r2SCAN meta-GGA run on non-crystalline In-Zn oxide of metal composition In:Zn = 1:2, In atom (neighbours O at 2.04, 2.05, 2.08 and 2.10 Å; nearest metal Zn at 3.05 Å; 2.53 Å from the defect) at an O vacancy (charge +1; the missing O was bonded to 4 In; nearest metals In at 1.9 Å, In at 2.1 Å, In at 2.5 Å, Zn at 2.9 Å and In at 2.9 Å) (remark: a learned potential made the glass; it may ionize in a larger cell; this form is never the stable one in HSE06) finished: spin-up minus spin-down s-electron count in the atomic PAW sphere = 0.002 electrons, p-orbital spin population in the atom's PAW sphere = -0.001 electrons, d-orbital spin population in the atom's PAW sphere = 0.001 electrons
r2SCAN meta-GGA run on amorphous In-Ga-Zn-O (In:Ga:Zn = 3:1:2), Zn atom (bonded to 4 O; 2.24 Å from the defect) at interstitial H (charge +1; as a hydroxyl; nearest metals Zn at 2.2 Å, Ga at 2.5 Å, Ga at 2.8 Å, Zn at 2.8 Å and In at 3.0 Å) (remark: such values missed their lab check; a learned potential made the glass; the sign means little, as η is near 1) finished: ⁶⁷Zn NQCC (C_Q) = 19.0 MHz, electric field gradient asymmetry parameter = 0.99
RPBE run on W5Si3 (I4/mcm), off-center N on W's site, the 4b W site (remark: not checked against measurements; may not be converged with the cell's size) finished: ΔEf relative to the most stable N site (W-rich limit set by E_f = 0 for a native defect) = 0.51 eV, ΔEf relative to the most stable N site (Si-rich limit set by E_f = 0 for a native defect) = 0.00 eV, formation energy above that of the most favorable N site, for chemical potentials at the middle of their allowed range = 0.00 eV
harmonic transition-state theory on optB88-vdW//rev-vdW-DF2 run on reaction Ti(CH3)(NH3)Cp2* → Ti(CH3)(NH2)Cp2* + H* on N/Ti-terminated TiN(100) (remark: the same calculation in rev-vdW-DF2 missed its lab check on barriers) finished: log10(kf/s⁻¹) at 200 °C = 7.5, log10(kf/s⁻¹) at 300 °C = 8.4, log10(kf/s⁻¹) at 400 °C = 9.0, lg(k_rev/s⁻¹) at 300 °C, site-normalised, unit coverages = 4.6
LAK on r2SCAN geometries run on amorphous In-Ga-Zn-O (In:Ga:Zn = 10:1:1), In atom (bonded to 5 O; 3.89 Å from the defect) at an O vacancy (charge +2; the missing O was bonded to 4 In; nearest metals In at 2.2 Å, In at 2.5 Å, In at 2.6 Å, In at 2.6 Å and In at 3.7 Å) (remark: such values missed their lab check, which had only other elements; a learned potential made the glass) finished: ¹¹⁵In nuclear quadrupole coupling constant (C_Q) = -83 MHz
r2SCAN meta-GGA run on amorphous InGaZnO₄ with a low mass density of 5.24 g cm⁻³, O atom (bonded to 1 In, 1 Ga and 1 Zn; 2.96 Å from the defect) at an O vacancy holding one H (charge -1; as H on metal; the missing O was bonded to 2 Ga and 1 Zn; nearest metals Zn at 1.5 Å, Ga at 1.7 Å, Ga at 2.1 Å, In at 3.3 Å and In at 3.8 Å) (remark: such values missed their lab check; a learned potential made the glass; metals trap two of the electrons, and in HSE06 such forms are almost never as stable as charge +1) finished: C_Q (e²qQ/h) of ¹⁷O = 5.18 MHz, electric field gradient asymmetry parameter = 0.85
r2SCAN-D4//ωB97X-D3(BJ) run on the gas-phase dissociation IrCl2(OH) → IrCl(OH) + Cl (remark: not checked against measurements; a ground state's spin is unsure) finished: ΔE_diss(0 K) = 2.89 eV
r2SCAN+rVV10 on rev-vdW-DF2 geometries run on bare α-Al₂O₃(0001) slab, ordered monolayer of the thiol C10H5F17S (R-SH → RS* + H*, R = 1H,1H,2H,2H-perfluorodecyl, H* on a surface anion), molecular coverage 3.41 nm⁻², 2 per periodic cell (remark: not checked against measurements) finished: reaction energy per molecule relative to the uncoated surface and gas-phase molecules (negative = favorable) = -2.52 eV
DFT (PBEsol) run on calcium- and zirconium-codoped wurtzite GaN, with 8.33% and 8.33% of cation sites occupied, respectively, film orientation (0001), +2% biaxial strain, single quasi-random Ga₄₀Ca₄Zr₄N₄₈ supercell, mono-domain (remark: not checked against measurements) finished: stiffness matrix element C11 = 257 GPa, stiffness matrix element C12 = 105 GPa, stiffness matrix element C13 = 96 GPa, stiffness matrix element C33 = 247 GPa, stiffness matrix element C44 = 79 GPa
ωB97M-V/SMD//B3LYP-D4 with no outer waters run on aqueous C2H4O3, singlet, protonated at alcohol O and carboxyl O; ligand, in any protonation state: glycolate finished: q_IAO(most negative donor atom) = -0.62 e, IAO partial charge of the most positively charged hydrogen atom = 0.424 e
RPBE on r2SCAN geometries run on Ag substituting for Ru in amorphous Ru₈₀P₂₀, unweighted average over sites (remark: not checked against measurements; a learned potential made the glass; sites were chosen for an easy hop of the host's atom) finished: Eb(solute–V_Ru), neighbouring pair, positive for attraction = 0.42 eV, barrier to jump into a neighbouring Ru vacancy = 0.60 eV
RPBE//rev-vdW-DF2 run on CH₃CHC(O)CHC* + O* → CH₃CC(O)CHC* + OH* step on the (0001) surface of Ru (remark: not checked against measurements) finished: reaction energy E_rxn, non-interacting separate adsorbates = 0.75 eV
DFT (PBEsol) run on hexagonal wurtzite Al₀.₆₇Sc₀.₃₃N with a cation-site Be fraction of 2.08% and an anion-site O fraction of 2.08%, fully relaxed, single Al₃₁Sc₁₆BeN₄₇O SQS (remark: not checked against measurements) finished: a-axis lattice parameter = 3.267 Å, cell parameter c = 4.963 Å
r2SCAN + Boltzmann transport with a constant relaxation time run on SrPdIn₄ (Cmcm), structure optimized with r2SCAN, axes chosen so that b > c > a (remark: this method missed its lab check on Hall coefficients for a constant mean free path; a component's sign depends on the scattering that is assumed) finished: ordinary low-field Hall coefficient RH for B ∥ a at 295 K (negative for electrons) = -0.079 ×10⁻¹⁰ m³/C, ordinary low-field Hall coefficient RH for B ∥ b at 295 K (negative for electrons) = 0.200 ×10⁻¹⁰ m³/C, 295 K low-field ordinary Hall coefficient (B along c, electrons negative, holes positive) = 2.15 ×10⁻¹⁰ m³/C, ordinary RH at 295 K (low-field limit, directional average, negative if electron-like) = 0.757 ×10⁻¹⁰ m³/C
ωB97M-V//r2SCAN+rVV10 run on In(CH3)3* on clean GaN(101̄0), molecular adsorbate, areal density 1.01 nm⁻² (remark: not checked against measurements; at best metastable, as a reacted form is lower in r2SCAN+rVV10) finished: binding energy to the surface (negative if bound) = -1.87 eV
harmonic transition-state theory on r2SCAN+rVV10//rev-vdW-DF2 run on ZnCl* → Zn* + Cl* on Ir(111) (remark: the same calculation in rev-vdW-DF2 missed its lab check on barriers) finished: log10(kf/s⁻¹) at 200 °C = 6.1, log10(kf/s⁻¹) at 300 °C = 7.1, log10(kf/s⁻¹) at 400 °C = 7.8, lg(k_rev/s⁻¹) at 300 °C, site-normalised, unit coverages = 9.8